Calculated properties

* AgCrCs2S4 (I-4): DFT (PBE) net spin moment 0.12 Bohr magnetons per atom
* CCa2Hf2Si2 (I4/mmm): r2SCAN meta-GGA mass density 5.64 g/cm³, signed distance to the hull of all other phases (positive above) 103 meV per atom, E_coh 5.52 eV per atom, density of states at the Fermi level 0.16 per eV per atom
* B2CN2 (R3m): r2SCAN meta-GGA calculated minimum direct band gap 6.59 eV
* CaBi2SeS3 (R3m): r2SCAN with spin-orbit coupling VBM spin splitting (r2SCAN) 0.000 meV, Rashba parameter at the VBM (r2SCAN) 0.13 eV Å, r²SCAN VB-edge uniaxial spin fraction 50 %, overall single-axis fraction of the VBM spin texture (r2SCAN) 50 %, CBM spin splitting (r2SCAN) 34 meV
* AgFe3Se5 (Cm): HSE06 hybrid DFT calculated energy gap 1.29 eV
* CuFeO2 (Pna21), transition: Néel: r2SCAN fit to orders, mean field Néel temperature in the mean-field approximation from a fit to the energies of magnetic configurations 1190 K
* LiMgNi2O4 (Imma): DFT (PBE) site magnetic moment (max.) 1.54 Bohr magnetons, saturation magnetic polarisation Js 0.48 T, Fermi-level spin polarization magnitude 100 %, energy change from FM to the most stable non-FM ordering 0.0 meV per magnetic atom
* Fe2AsO6 (Pmn21): r2SCAN+U volume per atom 10.4 Å^3/atom